Computed values

r²SCAN+rVV10 gives the etch step Cl2(g) → Cl (on a further Si and a further Si) + Cl (on the site's own Si), with the surface's Si-Si parted (the first reaction of Cl2 near the Si-Si back bond of (*Si)2SiF2; once the site has reacted with 1 F2) on Si(100)-(2×1), with one F on each dimer atom (1.18 nm² cell) a scissile Cl–Cl bond length in the transition-state geometry of 2.17 angstrom.
r²SCAN+rVV10 predicts that the etch step Cl2(g) → Cl (on a further Ge) + Cl (on a further Ge), with the surface's Ge-Ge and Ge-Ge parted, and Ge-H formed (the first reaction of Cl2 near the Ge-Ge back bond of (*Ge)2GeCl2; once the site has reacted with 1 HCl) on Ge(111), with one H on each top Ge atom (1.25 nm² cell) has a scissile Cl–Cl bond length in the transition-state geometry of 2.55 angstrom.